Computed values

crystal  space group  system  theory  result
Sc3Te4  I-43m  -  r²SCAN  shear modulus 30 GPa; Young modulus 75 GPa
Cs4AsSe4  P-1  -  r2SCAN+rVV10  density 4.36 g cm⁻³; E_hull (compound itself excluded from the hull) 24 meV atom⁻¹; crystal binding energy relative to isolated atoms 2.99 eV atom⁻¹
K8Hg3CdTe4  Pm-3m  -  r2SCAN+rVV10  volume per atom 34.6 Å³/atom
VCuK2Se4  Fddd  elements: metals  r2SCAN+rVV10  formation energy of the most stable exchange antisite pair 2.17 eV
Sr4KSiS4  Pban  -  r²SCAN  density 3.22 g cm⁻³; E_hull (compound itself excluded from the hull) 44 meV atom⁻¹; crystal binding energy relative to isolated atoms 4.40 eV atom⁻¹
Zn9O8(OH)F  P21  -  HSE06+D3  net magnetic moment μ 0.00 μB per atom
lanthanum oxide nitrate  P-62c  -  G₀W₀@r2SCAN  calculated fundamental band gap from G₀W₀ 4.27 eV
Y7Bi3Te6  P-31m  -  r2SCAN+rVV10  shear modulus 28 GPa; Young modulus 68 GPa
Be2Ta3Si  Fddd  -  r²SCAN  bulk modulus K 211 GPa
HfInCuS3  Cmcm  -  r²SCAN  volume per atom 21.0 Å³/atom
(11-2)-oriented Ga4Mn3 surface  C2/m  -  r²SCAN  electron work function 4.36 eV
(010)-oriented AlAu4Pd5 surface  Cmmm  -  GGA-PBEsol  γ_surf 1.21 J m-2